Simulation summary

[RPBE on rescaled r²SCAN geometries] cubic Cu in #225, substitutional W-W pair on Cu sites, 108-site supercell (remark: the same calculation in r2SCAN missed its lab check on indium's pairs in Cu and Ag; the interaction reaches far, so further shells and periodic images may matter): binding energy E_b in the most energetically favorable arrangement identified (positive values indicate attraction) = 1.092 eV
[RPBE on rescaled r²SCAN geometries] Ru in P63/mmc, Cl-H pair (Cl off-centre on a vacant Ru site and interstitial H), 96-site supercell, 2.37 Å apart, sharing no host neighbours, Cl beside 3 Ru, H beside 5 Ru (remark: not checked against measurements; may include binding to the vacancy beside Cl): binding energy E_b (positive values indicate an attractive interaction) = 0.287 eV
[PBEsol on rescaled r²SCAN geometries] cubic Mo in #229, pair of carbon and hydrogen interstitials, 108-site supercell, 3.92 Å apart, sharing 1 host neighbour, C beside 6 Mo, H beside 4 Mo (remark: not checked against measurements; the interaction reaches far, so further shells and periodic images may matter): binding energy E_b (positive values indicate an attractive interaction) = 0.102 eV
[r²SCAN] cubic Ir in #225, defect pair of copper and off-center oxygen, each replacing one iridium atom,, 108-site supercell (remark: this method missed its lab check on indium's pairs in Cu and Ag; may include binding to the vacancy beside O): binding energy E_b in the most energetically favorable arrangement identified (positive values indicate attraction) = 0.229 eV